crystal, space group, system, theory, result
Zn3TeN4, I-42m, -, r²SCAN, atomic volume 13 Å³/atom
Pb5Se4Te, "R-3m, #166", pressure: 4 GPa, HSE, atomic volume 28 Å³/atom
Cs2RuBr6, Fm-3m, -, OFR2, ΔH_f -1.3 eV atom⁻¹
ScInPbI6, P312, -, LDA, θ_D from elastic constants 101.1 K